Computed values

At the derived from r²SCAN and from diffusion Monte Carlo on cohesion (with LDA's fixed nodes) level, Al9BO19Si2 in Cm shows a cohesive energy per volume by diffusion Monte Carlo of 0.614 eV/Å³.